Compound & Case & Functional & Remark & Isotropic ⁵⁵Mn hyperfine coupling a [MHz] & Axial ⁵⁵Mn hyperfine coupling b (A∥ = a + 2b) [MHz] \\
\hline
diamond cubic Si & substitutional manganese dopant (Mn_{Si}), charge -2, spin 5/2, about Td symmetry, nucleus: Mn with 4 Si at 2.43 to 2.44 Å, part of the defect and with the most spin & PBEsol on HSE06 geometries & transition-metal guests' couplings missed their lab check; the orbital term is left out, and may be large & -26.0 & 0.00 \\